DFT results

Calculations on TiNb5C4 [C2/m] with r2SCAN yield a density of 7.23 g/cm³, an energy above competing phases of 48 meV/atom, a cohesive energy of 7.37 eV/atom and a states at Fermi level of 0.38 per eV per atom. With r2SCAN, we obtain for Mn2Fe21B6 [Fm-3m] a shear modulus of 82 GPa and a Young's modulus of 210 GPa. Calculations on Sc5AsS4 [C2/m] with r2SCAN yield a net magnetic moment of 0.00 μB per atom. Calculations on Pt15Sc16GeO56 [R-3m] with r2SCAN yield a net magnetic moment of 0.00 μB per atom. Calculations on SrBi5O9 [P1] with r2SCAN+rVV10 yield a formation energy of -1.49 eV per atom. With r2SCAN, we obtain for ZrZn2Sn [P4/mmm] a shear modulus of 63 GPa and a Young's modulus of 157 GPa. With r2SCAN, we obtain for Li32Ta31VO64 [P-6m2] a computed band gap of 1.77 eV. Calculations on dilute-limit Mn incorporation in Ti2WRh9 [R3m] with r2SCAN yield a heat of solution of Mn of -0.72 eV, a heat of solution of Mn at saturation of 0.22 eV and a change of volume by one atom of Mn of -0.4 Å³. Calculations on scheelite-type strontium molybdate with r2SCAN (on a learned potential's structures, which DFT didn't relax again where its forces were small, with any size correction from that potential's own relaxations) yield a migration barrier for interstitial H along the easiest path of 0.363 eV. Calculations on a neutral Zn vacancy defect in Mg2ZnAs2 [P3m1] with r2SCAN+rVV10 yield a change of the net moment by a vacancy of 0.00 μB. With r2SCAN, we obtain for the (230) surface of wurtz-stannite Ag2HgGeS4 [Pmn21] (remark: perhaps lowered by a distortion) a surface energy of 0.25 J/m². Calculations on La3SnSi [Cmmm] with r2SCAN+rVV10 yield a bulk modulus of 55 GPa.